Simulation summary

ZrO2:Lu (18.8 cat%) in the monoclinic P21/c phase with compensating V_O on 4.69% of sites, stress-free, Zr26Lu6O61 SQS supercell, one configuration by DFT-LDA (remark: not checked against measurements; the monoclinic phase is strongly distorted) → min(apc, bpc, cpc) 5.141 Å, intermediate edge length of the pseudocubic cell 5.143 Å, long-axis lattice parameter of the pseudocubic cell 5.269 Å
c-silicon, H–vacancy complex (H(i)–V(Si)), charge 0, spin 1/2, about Cs symmetry, nucleus: Si with 3 Si at 2.34 Å, with the most spin by PBEsol on HSE06 geometries → atomic spin population (Voronoi partitioning) 0.394 electrons